Within r²SCAN, delafossite CuAlO2 (R-3m) is found to have a calculated Eg^dir of 2.898 eV.